First-principles data

When Al₆Ga₃Zr₂Hf (Fmmm, #69) is calculated with DFT (LDA) (remark: doubtful: it includes the strain energy of another functional's geometry), the enthalpy of mixing ΔH_mix from the I4/mmm end members HfGaAl₂ and ZrGaAl₂ is 0.168 meV per atom. When Al₆Ga₃ZrHf₂ (Fmmm, #69) is calculated with vdW-DF2 (remark: doubtful: it includes the strain energy of another functional's geometry), the enthalpy of mixing ΔH_mix from the I4/mmm end members HfGaAl₂ and ZrGaAl₂ is 0.024 meV per atom.